Computed values

HSE06-D3//r²SCAN+rVV10 gives SiH3(NMe2) adsorbed on α-quartz SiO2(0001) with 9.7 geminal silanols per nm² (coverage 0.70 × 10¹⁴ cm⁻², molecular state) (remark: the same calculation in r2SCAN+rVV10 missed its lab check) an adsorption energy E_ads (negative = exothermic) of -0.58 eV.